Computed values

*BHF₂ → *BF₂ + *H over Rh(100) by optB88-vdW//rev-vdW-DF2 (remark: the same calculation in rev-vdW-DF2 missed its lab check; no saddle was found on the path) → E_a along the proposed path (from the adsorbed reactant) 0.00 eV, E_max of the proposed path vs. gas-phase reactant -0.14 eV
dissociation of adsorbed HCOOH into adsorbed COOH and H on Ru(101̄5) with 1.8 preadsorbed Cp ligands per nm², lateral cell area: 1.69 nm² by optB88-vdW//rev-vdW-DF2 (remark: the same calculation in rev-vdW-DF2 missed its lab check on clean surfaces' barriers; no saddle, as the path falls straight to the products) → E_a along the proposed path (from the adsorbed reactant) 0.06 eV, maximum energy along the proposed path relative to the separately adsorbed products 0.79 eV
the reaction Zn(C2H5)2* → Zn(C2H5)* + C2H5* on Mo(110) precovered with 10.7 F per nm², 1.12 nm² cell by rev-vdW-DF2 (remark: this method missed its lab check on clean surfaces' barriers; the layer rearranges into a higher form than its reference, and a lower one may exist; an adsorbed state may be short-lived; the layer has a lower arrangement that the search missed; no saddle, as the path falls straight to the products) → E_a along the proposed path (from the adsorbed reactant) 0.21 eV
reaction BH₃* → BH₂* + H* on Ir(111) precovered with 1.9 hfac per nm², 1.61 nm² cell, hfac: hexafluoroacetylacetonate by RPBE//rev-vdW-DF2 (remark: no saddle was found on the path) → E_a along the proposed path (from the adsorbed reactant) 0.23 eV, maximum energy along the proposed path relative to the separately adsorbed products 0.17 eV